NaNbSe2 in P63/mmc | optB86b-vdW | magnetic moment: 0.00 μB/atom
H9 Mg1 Re1 in R3 | r2SCAN | magnetic moment: 0.00 μB/atom
O3-NaTiO2 | PBE | magnetic moment: 0.00 μB/atom
I6 Mn1 W1 in R-3 | r2SCAN+U+rVV10 (remark: the magnetic order is undecided) | magnetic moment: 0.38 μB/atom